First-principles data

r²SCAN+rVV10 and r²SCAN gives CsNdS2 (R-3m) a strongest infrared line of 165 cm-1, a strongest infrared line's intensity of 1230 km/mol, a total infrared intensity of 1564 km/mol and a highest polar longitudinal frequency of 282 cm-1.
HSE06 + SOC gives hole-type charge carriers in SnGa4O8 (C2/m) a Seebeck coefficient at 900 K (doping 1e+18 per cm³) of 815 μV/K, a Seebeck coefficient at 900 K (doping 1e+19 per cm³) of 617 μV/K, a Seebeck coefficient at 900 K (doping 1e+20 per cm³) of 419 μV/K and a Seebeck coefficient at 900 K (doping 1e+21 per cm³) of 222 μV/K.
r²SCAN+rVV10 predicts that PtS2 (R-3m) has a highest phonon frequency of 365 cm-1, a mean phonon frequency of 251 cm-1, a Debye temperature of the mean phonon frequency of 482 K, a widest phonon gap of 79 cm-1, a zero point energy of 46.7 meV/atom and an isochoric specific heat at 298 K of 0.252 J/(g K).
DFT (r2SCAN) gives SnAgF6 (P-1) (T/K = 300) a lattice thermal conductivity within one 100 nm grain (a) of 2.5 W/(m K), a lattice thermal conductivity within one 100 nm grain (b) of 1.8 W/(m K) and a lattice thermal conductivity within one 100 nm grain (c) of 2.9 W/(m K).
r²SCAN+rVV10 gives Hg3AsSe4Br (P63mc) a rms displacement at 298 K (Br, c) of 0.138 Å and a rms displacement at 298 K (Br, perpendicular to c) of 0.162 Å.
DFT (r2SCAN) predicts that alpha-WNbLiO6 has a static permittivity of 231.0.
DFT (r2SCAN) gives Ni2Nb4N (Fd-3m) a highest phonon energy of 73 meV.
r²SCAN+rVV10 gives Ca2BrClF2 (P4mm) (at 600 K) a median speed (heat carriers along the worst direction) of 1.6 km/s and a median lifetime (heat carriers along the worst direction) of 2.1 ps.